First-principles data

At the DFT-r2SCAN level, ordered ZnS₀.₆Se₀.₄ (No. 8) (uniaxial strain ε = +2% along [001]) shows an a of 12.91 angstrom, a b-axis length of 3.871 angstrom, a cell parameter along the c axis of 9.716 angstrom, a theoretical density of 4.597 g cm⁻³, a mean nearest-neighbour distance of 2.365 angstrom and a shortest S nearest-neighbour distance of 2.341 angstrom.
At the DFT-r2SCAN level, Ti3Nb2C2N3 (Imm2) (-0.75% biaxial strain in the (001) plane) shows an a of 3.048 angstrom, a b-axis length of 4.308 angstrom, a cell parameter along the c axis of 15.51 angstrom, a theoretical density of 6.451 g cm⁻³, a mean nearest-neighbour distance of 2.145 angstrom and a shortest C nearest-neighbour distance of 2.118 angstrom.
According to PBE+D3(BJ), SeTeW (No. 6) (ε_biax = +1% in the (001) plane) has an a of 6.156 angstrom, a b-axis length of 3.402 angstrom, a cell parameter along the c axis of 13.26 angstrom, a theoretical density of 9.376 g cm⁻³, a mean nearest-neighbour distance of 2.642 angstrom and a shortest Te nearest-neighbour distance of 2.703 angstrom.
At the DFT-PBE level, ordered Mg₀.₇₅Zn₀.₂₅O (No. 123) (uniaxial strain ε = -3.6% along [001]) shows an a of 3.057 angstrom, a cell parameter along the c axis of 8.230 angstrom, a theoretical density of 4.368 g cm⁻³, a mean nearest-neighbour distance of 2.050 angstrom, a shortest O nearest-neighbour distance of 2.035 angstrom and a largest O–ligand distance in the first coordination shell of 2.162 angstrom.
According to DFT-PBE, ordered Ge₀.₇₅Si₀.₂₅O₂ (No. 71) has an a of 5.706 angstrom, a b-axis length of 6.250 angstrom, a cell parameter along the c axis of 6.272 angstrom, a theoretical density of 5.553 g cm⁻³, a mean nearest-neighbour distance of 1.847 angstrom and a shortest Si nearest-neighbour distance of 1.796 angstrom.
According to PBE+D3(BJ), HfS₂Se₂Zr (No. 164) has an a of 3.675 angstrom, a cell parameter along the c axis of 11.79 angstrom, a theoretical density of 5.924 g cm⁻³, a mean nearest-neighbour distance of 2.612 angstrom, a shortest Se nearest-neighbour distance of 2.658 angstrom and a largest Se–ligand distance in the first coordination shell of 2.658 angstrom.
According to DFT-PBE, a nanosheet of Sb₂SnTe₄ has an a of 4.369 angstrom, a mean nearest-neighbour distance of 3.082 angstrom and a vertical distance between the top and bottom atoms of 11.14 angstrom.
According to DFT-PBEsol, InGaPSb (P3m1) (-2.4% biaxial strain in the (0001) plane) has an a of 4.123 angstrom, a cell parameter along the c axis of 7.040 angstrom, a theoretical density of 5.403 g cm⁻³, a mean nearest-neighbour distance of 2.457 angstrom, a shortest Sb nearest-neighbour distance of 2.581 angstrom and a largest Sb–ligand distance in the first coordination shell of 2.811 angstrom.
At the rev-vdW-DF2 level, ordered PdSe₁.₅S₀.₅ (No. 4) shows an a of 5.779 angstrom, a b-axis length of 5.875 angstrom, a cell parameter along the c axis of 7.373 angstrom, a theoretical density of 6.394 g cm⁻³, a mean nearest-neighbour distance of 2.357 angstrom and a cell angle beta (conventional cell) of 90.42 degrees.
At the DFT-PBEsol level, ordered Si₀.₅Ge₀.₅ (No. 156) (uniaxial strain ε = -1% along [0001]) shows an a of 3.939 angstrom, a cell parameter along the c axis of 9.521 angstrom, a theoretical density of 3.923 g cm⁻³, a mean nearest-neighbour distance of 2.382 angstrom, a shortest Si nearest-neighbour distance of 2.341 angstrom and a largest Si–ligand distance in the first coordination shell of 2.404 angstrom.
According to DFT-PBEsol, NiAs-type titanium monosulphide has an a of 3.208 angstrom, a cell parameter along the c axis of 6.413 angstrom, a theoretical density of 4.645 g cm⁻³ and a mean nearest-neighbour distance of 2.450 angstrom. In experiments on TiS (P63/mmc), a = 3.28, c = 6.421 Å (NiAs type) and the density is 4.46 g/cm³ (hexagonal, theoretical density).
According to DFT-PBE, the Fe-Co-Ni compound Fe₃Co₂Ni (No. 65) (ε_biax = +2% in the (001) plane) has an a of 3.978 angstrom, a b-axis length of 11.95 angstrom, a cell parameter along the c axis of 2.910 angstrom, a theoretical density of 8.265 g cm⁻³, a mean nearest-neighbour distance of 2.457 angstrom and a shortest Fe nearest-neighbour distance of 2.449 angstrom.